Simulation summary

[DFT (r2SCAN)] In6 Zr1 (Fm-3m): N(E) within ~0.4 eV of EF = 0.517 states/eV per atom